First-principles data

Formula	Symmetry	Functional	Result
BiSb$_2$	P$\bar{3}$m1, no. 164	r2SCAN+rVV10	resistivity times mean free path along worst axis 117 ×10⁻¹⁶ Ω m²
TaMoTe4	Pmn21	r2SCAN+rVV10	resistivity times mean free path along worst axis 101 ×10⁻¹⁶ Ω m²
Mg$_4$AgIn$_5$	P4/mmm, no. 123	DFT (r2SCAN)	resistivity times mean free path along worst axis 14.0 ×10⁻¹⁶ Ω m²
BaAg$_9$In$_2$	R$\bar{3}$m, no. 166	DFT (r2SCAN)	resistivity times mean free path along worst axis 22.6 ×10⁻¹⁶ Ω m²
Sc$_3$RhIn$_2$Al$_3$	P$\bar{6}$2m, no. 189	DFT (r2SCAN)	resistivity times mean free path along worst axis 25.5 ×10⁻¹⁶ Ω m²
LaPd$_5$Ge$_2$	Immm, no. 71	DFT (r2SCAN)	resistivity times mean free path along worst axis 25.2 ×10⁻¹⁶ Ω m²
PdPt$_4$InGe	P4/mmm, no. 123	DFT (r2SCAN)	resistivity times mean free path along worst axis 17.4 ×10⁻¹⁶ Ω m²
Hf$_2$CoZn	P4/mmm, no. 123	DFT (r2SCAN)	resistivity times mean free path along worst axis 28.5 ×10⁻¹⁶ Ω m²
YIrZn$_{11}$	C2/m, no. 12	DFT (r2SCAN)	resistivity times mean free path along worst axis 20.6 ×10⁻¹⁶ Ω m²
Nb$_3$RuB$_7$	Cmcm, no. 63	DFT (r2SCAN)	resistivity times mean free path along worst axis 21.7 ×10⁻¹⁶ Ω m²
Ni5Zn2AlB2	P4/mbm	DFT (r2SCAN)	resistivity times mean free path along worst axis 19.2 ×10⁻¹⁶ Ω m²
barringerite (Fe$_2$P)	-	DFT (r2SCAN)	resistivity times mean free path along worst axis 28.6 ×10⁻¹⁶ Ω m²; spin polarisation of current 29 %